Simulation summary

When a surface O atom (bonded to 2 W, and to Hf of the adsorbate; 0.5 Å above the adsorbate-free surface's top heavy atom) beside the adsorbed product of the step HfCl4 → HfCl3* + Cl* on W(110)-(2×1)-O (θ = 1/2, 3-fold hollow sites) (adsorbed at a surface density of 0.88 × 10¹⁴ per cm²) is calculated with r2SCAN+rVV10 (remark: the product may have lower forms), the minimum bond distance r_min(O–W) is 2.07 angstrom, the longest O–W bond length is 2.16 angstrom and the distance from surface O to the bonded Hf atom of the adsorbate is 1.97 angstrom.